Ge3C (R3m), (11-20) surface, 5.5 Å film by PBEsol (remark: doubtful: it includes the strain energy of another functional's geometry) → surface energy σ 0.81 J m-2